DFT results

compound  space group  functional  result
CaNd3Te4  Pm-3m  r2SCAN  smallest principal value of ħω_p 4.89 eV; Ep,mid/Ep,max of the three principal plasma energies 1; solar absorptance of a flat surface 51 %; T_vis (daylight, 10 nm thick film) 86 %; plasmonic quality factor −ε1/ε2 at 633 nm 0.00; spectral reflectance at 633 nm 15 %
Br3CNaSr3  I4132  r2SCAN  magnetization M 0.00 μ_B/atom